According to r²SCAN, the 11 O atoms (those within 4 Å of the defect) at an O vacancy (charge 0; the missing O was bonded to 2 In and 2 Zn; nearest metals In at 2.1 Å, In at 2.1 Å, Zn at 2.5 Å, Zn at 2.6 Å and Ga at 3.7 Å) in amorphous InGaZnO4 with a low mass density of 5.24 g cm⁻³ (remark: not checked against measurements; a learned potential made the glass; includes a lasting rearrangement of the glass) has a site-averaged initial-state O 1s CLBE shift relative to the same sites without the defect of -0.24 eV.